Hg3Zn2STe4 (space group Cm) by Stillinger-Weber (force field) -> bulk modulus 50 GPa
orthorhombic Mg₂Ba₂SiGe (space group No. 26) by HSE06 -> computed electronic band gap 0.4 eV
hexagonal MoSnS₂Se₂ (space group No. 187), on the lattice of TiMoS2Se2 by r²SCAN+rVV10 (remark: without LO-TO splitting) -> highest-frequency Γ mode without LO–TO splitting 404 cm-1
rhombohedral SnPd₂La (space group No. 166) by HSE06 -> bulk modulus 80 GPa
cubic AlRuBa₂O₆ (space group No. 225), +3% shear strain between [110] and [001] by PBEsol (remark: not the ground state) -> minimum optical phonon frequency ω_min at the Γ point (imaginary modes negative) 130.8 cm-1
rhombohedral Nb₃Zr₃N₄ (space group No. 155) by PET-OMAD-S (machine-learned potential) -> minimum optical phonon frequency ω_min at the Γ point (imaginary modes negative) 160.6 cm-1
rhombohedral BiInSe₂ (space group No. 160) by PET-OMat-S (machine-learned potential) -> average volume per atom 30 Å³/atom
VMnIn (space group I4mm) by optB88-vdW -> E_f 0.1 eV/atom
A15 W, -2.4% biaxial strain in the (110) plane by EAM (force field) -> minimum optical phonon frequency ω_min at the Γ point (imaginary modes negative) 76.77 cm-1
rhombohedral MgGeN₂ (space group No. 166) by SOGGA -> minimum optical phonon frequency ω_min at the Γ point (imaginary modes negative) 119.0 cm-1
trigonal Sc₃Te₂Se (space group No. 164), -3% uniaxial strain along [0001] by PBEsol (remark: without LO-TO splitting) -> highest-frequency Γ mode without LO–TO splitting 246 cm-1
tetragonal Ni₂PdHfGe₂ (space group No. 99), +1% biaxial strain in the (001) plane by r2SCAN -> electron-phonon resistivity at 300 K 67 micro-ohm cm
monoclinic Ti₄PbO₉ (space group No. 5) by HSE06 -> E_f -2.9 eV/atom
tetragonal IrMo (space group No. 123) by HSEsol -> density of states within about 0.4 eV of the Fermi energy 0.394 states/eV per atom
YZrO2 (space group P4/mmm) by PBEsol -> bulk modulus 188 GPa
cubic Cu₃Ti (space group No. 225) by HSE06 -> elastic constant C13 135.1 GPa, elastic constant C33 150.8 GPa, elastic constant C44 83.67 GPa, polycrystalline Poisson's ratio ν (Hill average) 0.384
orthorhombic Pt₃Ir (space group No. 47) by LDA -> E_f 0.1 eV/atom
monoclinic Zr₃S₃SeTe₂ (space group No. 8), -1.5% biaxial strain in the (001) plane by r²SCAN+D3(BJ) -> energy difference ΔE with respect to the unstrained lattice 5.638 meV atom⁻¹, average of the two in-plane principal stresses (tension taken as positive) -2.325 GPa
trigonal Ga₃NAs₂ (space group No. 156), at 6 GPa by LDA -> density of states within about 0.2 eV of the Fermi energy 0.088 states/eV per atom
Ca4Mg2BiAsSb2 (space group Pm) by PBEsol (remark: without LO-TO splitting) -> highest-frequency Γ mode without LO–TO splitting 293 cm-1
tetragonal Li₂RbCsSe₂ (space group No. 99) by PBEsol -> ΘD (elastic) 196.7 K
monoclinic BiLaRb₂Se₄ (space group No. 10) by r²SCAN+D3(BJ)-ATM -> direction-averaged optical dielectric constant 6.082, mean long-wavelength refractive index 2.466
rhombohedral B₅Bi₂As₂Sb (space group No. 160), +2% biaxial strain in the (0001) plane, other dimensions held by r2SCAN -> energy difference ΔE with respect to the unstrained lattice 11.04 meV atom⁻¹, average of the two in-plane principal stresses (tension taken as positive) 4.878 GPa
tetragonal ZrIn₂MgN₄ (space group No. 121) by r2SCAN (remark: without LO-TO splitting) -> highest-frequency Γ mode without LO–TO splitting 690 cm-1
HfTiSe4 (space group P2/m), at 4 GPa by optB88-vdW -> average volume per atom 22 Å³/atom
cubic Cu₆Si₂N (space group No. 225) by PBEsol (remark: doubtful) -> density of states within about 0.2 eV of the Fermi energy 0.402 states/eV per atom
tetragonal CoLaP (space group No. 109) by HSE06 (remark: doubtful: a missing or small moment may come from starting with too little spin, or none) -> bulk modulus 119 GPa
tetragonal Au₃W₂Nb (space group No. 123), on the lattice of NbW2Ir3 by HSE06 -> density of states within about 0.2 eV of the Fermi energy 0.683 states/eV per atom
tetragonal Ag₂BaSiSe₄ (space group No. 121) by PET-OMat-S+D3(BJ) (machine-learned potential) -> E_f -0.8 eV/atom
monoclinic Cu₂GeO₃ (space group No. 9) by PBEsol -> bulk modulus 75 GPa
orthorhombic Al₃P₂As (space group No. 31) by PBEsol -> E_f -0.5 eV/atom
orthorhombic Ca₄SbCl₅ (space group No. 71) by PET-OMat-S (machine-learned potential) -> minimum optical phonon frequency ω_min at the Γ point (imaginary modes negative) 25.48 cm-1